- a-SiO2 slab with 4.1 surface OH per nm², reaction [C2H3O2]* + HfCl4 → Cl* + [C2H3O2]HfCl3 at a full inhibitor layer of acetic acid (bound by AcOH + OH* → C2H3O2* + H2O; 3.4 per nm²), surface cell area 1.45 nm², p = 10 Pa: transition-state theory on optB88-vdW//r²SCAN+rVV10 (remark: not checked against measurements; an unconfirmed saddle; one patch of a glass that a learned potential made; the separated products may be too high; the slab has a lower form; with estimated vibrations) log10 of net reaction events per site per second at 150 °C, disregarding competing reactions -2.5, log10 of net reaction events per site per second at 250 °C, disregarding competing reactions -0.2, log10 of net reaction events per site per second at 350 °C, disregarding competing reactions -0.2